Simulation summary

formula; method; remark; Em of the substitutional Pt–Cu vacancy pair [eV]
Pt diffusion in the fcc Cu matrix, away from grain boundaries; r2SCAN meta-GGA; this method missed its lab check; 1.19